{"formula": "Cs2AgF4", "sg": "Cmce", "xc": "BEEF-vdW", "spin contribution to the Ag magnetic moment [μ_B]": 0.51}